Within PET-MAD-S 1.6 (machine-learned potential), LaYSnSe (R3m) (remark: without LO-TO splitting) is found to have a maximum zone-center phonon frequency (no LO-TO splitting) of 162 1/cm.
Within PBEsol, MgHg2SSe2 (P3m1) (remark: without LO-TO splitting) is found to have a maximum zone-center phonon frequency (no LO-TO splitting) of 231 1/cm.
HfZr3N4 (Pmmm) was studied in r2SCAN (remark: without LO-TO splitting), where its maximum zone-center phonon frequency (no LO-TO splitting) equals 524 1/cm.
Within SevenNet-l3i5+D3(BJ) (machine-learned potential), MgGeN2 (magnesium germanium nitride) (Cm) (remark: without LO-TO splitting) is found to have a maximum zone-center phonon frequency (no LO-TO splitting) of 780 1/cm.
Within r2SCAN, BSi2P (I-42d) (under 2 GPa pressure) (remark: without LO-TO splitting) is found to have a maximum zone-center phonon frequency (no LO-TO splitting) of 779 1/cm.
La4CS2 (Cmmm) was studied in SevenNet-l3i5 (machine-learned potential) (remark: without LO-TO splitting), where its maximum zone-center phonon frequency (no LO-TO splitting) equals 274 1/cm.
In4SnO8 (C2/m) was studied in PBEsol (remark: without LO-TO splitting), where its maximum zone-center phonon frequency (no LO-TO splitting) equals 683 1/cm.
Within optB88-vdW, PtPd2 (P-3m1) (remark: without LO-TO splitting) is found to have a maximum zone-center phonon frequency (no LO-TO splitting) of 194 1/cm.